Calculated properties

Compound, Case, Functional, Result
GaN, "iron substituting for gallium complexed with sulfur substituting for nitrogen (FeGa–SN), charge +1, spin 5/2, about C3v symmetry, nucleus: Ga with 4 N at 1.94 to 1.96 Å, 3.23 Å from the atom with the most spin, mean of 6 alike", PBEsol on HSE06 geometries, ⁶⁹Ga quadrupolar coupling constant CQ -5.41 MHz; Voronoi spin population of the atom 0.015 electrons
β-Ga2O3, "molybdenum substituting for gallium (MoGa), charge +2, spin 1/2, on the Ga site with 6 O at a mean 2.00 Å, about Cs symmetry, nucleus: Ga with 4 O at 1.81 to 1.94 Å, 3.38 Å from the atom with the most spin", HSE, ⁶⁹Ga quadrupolar coupling constant CQ 33.4 MHz; EFG asymmetry parameter η 0.08; Voronoi spin population of the atom 0.000 electrons